First-principles data

* AgGaAl₅ (No. 123), substitutional cadmium impurity at the gallium site (Cd_Ga), 1 of 4 replaced: DFT-LDA electronic DOS in a window of about ±0.4 eV centered on the Fermi energy 0.394 states/eV per atom
* YbCuPbSe₃ (No. 63): r²SCAN (remark: doubtful) electronic DOS in a window of about ±0.4 eV centered on the Fermi energy 2.115 states/eV per atom